Simulation summary

Within PBEsol, the (010) facet of Mg2CdZnSe4 (Cm, No. 8) (6.3 Å film) is found to have an electron affinity of 3.65 eV. Within PBEsol, the (001) surface of Pd2Au4In3 (C2/c) (5.1 Å film) (remark: doubtful) is found to have a density of states within about 0.2 eV of the Fermi energy of 0.497 states/eV per atom.